{"compound": "AuCuPd", "space_group": "P2/m", "system": "1 + 1 superlattice", "method": "EAM (force field)", "remark": "doubtful: it relaxed to a cell whose proportions differ from the given one's by over 8%", "shear modulus (Hill average) [GPa]": 37.88, "Young's modulus (Hill average) [GPa]": 105.3}
{"compound": "orthorhombic MnFeCo6 intermetallic", "space_group": "Pmm2", "system": "1/1 SL", "method": "PET-OMat-S (machine-learned potential)", "shear modulus (Hill average) [GPa]": 96.87, "Young's modulus (Hill average) [GPa]": 204.6}
{"compound": "cubic TiWCo4 intermetallic", "space_group": "F-43m", "method": "MACE-MPA-0 (machine-learned potential)", "shear modulus (Hill average) [GPa]": 80.85, "Young's modulus (Hill average) [GPa]": 214.8, "elastic constant C11 [GPa]": 299.8, "elastic constant C12 [GPa]": 162.9, "elastic constant C44 [GPa]": 90.37}
{"compound": "monoclinic CoNiCu2 intermetallic", "space_group": "P2/m", "system": "1/1 SL", "method": "EAM (force field)", "shear modulus (Hill average) [GPa]": 60.12, "Young's modulus (Hill average) [GPa]": 157.9}
{"compound": "orthorhombic Ti2Nb2Si3Pd", "space_group": "Pmmm", "method": "PET-OMAD-S (machine-learned potential)", "shear modulus (Hill average) [GPa]": 61.02, "Young's modulus (Hill average) [GPa]": 162.8, "highest zone-centre vibration of the computed cell [cm⁻¹]": 394.3, "Poisson's ratio (Hill average)": 0.334, "longitudinal speed of sound in a polycrystal [km/s]": 6.079, "transverse speed of sound in a polycrystal [km/s]": 3.033}
{"compound": "tetragonal manganese nickel copper antimonide Mn2NiCuSb2", "space_group": "P-4m2", "method": "SevenNet-0 (machine-learned potential)", "shear modulus (Hill average) [GPa]": 20.81, "Young's modulus (Hill average) [GPa]": 57.93, "elastic constant C11 [GPa]": 119.6, "elastic constant C12 [GPa]": 71.55, "elastic constant C13 [GPa]": 76.91, "elastic constant C33 [GPa]": 114.4}
{"compound": "Li2Mg2BiAs", "space_group": "Pmm2", "system": "3 + 3 superlattice", "method": "PET-OMat-S (machine-learned potential)", "shear modulus (Hill average) [GPa]": 25.55, "Young's modulus (Hill average) [GPa]": 63.63}
{"compound": "tetragonal GeSi2", "space_group": "I41/amd", "method": "PET-OMat-S (machine-learned potential)", "shear modulus (Hill average) [GPa]": 55.69, "Young's modulus (Hill average) [GPa]": 134.3, "elastic constant C11 [GPa]": 159.3, "elastic constant C12 [GPa]": 21.56, "elastic constant C13 [GPa]": 48.09, "elastic constant C33 [GPa]": 130.8}
{"compound": "rhombohedral Li4GaBSb2", "space_group": "R-3m", "system": "1/1 SL", "method": "PET-OMat-S (machine-learned potential)", "shear modulus (Hill average) [GPa]": 12.71, "Young's modulus (Hill average) [GPa]": 34.27, "Poisson's ratio (Hill average)": 0.348, "longitudinal speed of sound in a polycrystal [km/s]": 3.593, "transverse speed of sound in a polycrystal [km/s]": 1.734, "elastic Debye temperature [K]": 224.5}
{"compound": "PtPdSiGe", "space_group": "Pc", "system": "2 + 2 superlattice", "method": "PET-OMAD-S (machine-learned potential)", "shear modulus (Hill average) [GPa]": 52.80, "Young's modulus (Hill average) [GPa]": 142.4}
{"compound": "tetragonal Ti4CoNiCu2 intermetallic", "space_group": "P4mm", "system": "1/1 SL", "method": "PET-OMat-S (machine-learned potential)", "shear modulus (Hill average) [GPa]": 60.77, "Young's modulus (Hill average) [GPa]": 158.7, "highest zone-centre vibration of the computed cell [cm⁻¹]": 297.2, "Poisson's ratio (Hill average)": 0.306, "longitudinal speed of sound in a polycrystal [km/s]": 5.772, "transverse speed of sound in a polycrystal [km/s]": 3.053}
{"compound": "monoclinic Ru2NiPtGeSi3", "space_group": "Pm", "system": "1/1 SL", "method": "MACE-MPA-0 (machine-learned potential)", "shear modulus (Hill average) [GPa]": 78.83, "Young's modulus (Hill average) [GPa]": 204.8, "highest zone-centre vibration of the computed cell [cm⁻¹]": 364.3, "Poisson's ratio (Hill average)": 0.299, "longitudinal speed of sound in a polycrystal [km/s]": 5.521, "transverse speed of sound in a polycrystal [km/s]": 2.958}
{"compound": "rhombohedral tantalum tungsten nitride TaWN", "space_group": "R3m", "system": "1/1 SL", "method": "PET-OMat-S (machine-learned potential)", "shear modulus (Hill average) [GPa]": 69.25, "Young's modulus (Hill average) [GPa]": 191.8, "highest zone-centre vibration of the computed cell [cm⁻¹]": 580.1}
{"compound": "orthorhombic ZrAlFe4 intermetallic", "space_group": "Pmma", "system": "2/2 SL", "method": "MACE-MPA-0 (machine-learned potential)", "shear modulus (Hill average) [GPa]": 66.57, "Young's modulus (Hill average) [GPa]": 174.7, "Poisson's ratio (Hill average)": 0.312, "longitudinal speed of sound in a polycrystal [km/s]": 5.911, "transverse speed of sound in a polycrystal [km/s]": 3.092, "elastic Debye temperature [K]": 431.6}
{"compound": "monoclinic Mn2Fe2Pt2CoNi", "space_group": "Pc", "system": "2/2 SL", "method": "MACE-MPA-0 (machine-learned potential)", "shear modulus (Hill average) [GPa]": 67.66, "Young's modulus (Hill average) [GPa]": 174.7, "Poisson's ratio (Hill average)": 0.291, "longitudinal speed of sound in a polycrystal [km/s]": 4.439, "transverse speed of sound in a polycrystal [km/s]": 2.411, "elastic Debye temperature [K]": 340.5}
{"compound": "trigonal indium aluminum gallium antimonide In4AlGaSb6", "space_group": "P3m1", "system": "1/1 SL", "method": "PBE", "shear modulus (Hill average) [GPa]": 20.55, "Young's modulus (Hill average) [GPa]": 52.49, "elastic constant C11 [GPa]": 69.59, "elastic constant C12 [GPa]": 26.78, "elastic constant C13 [GPa]": 21.10, "elastic constant C33 [GPa]": 76.14}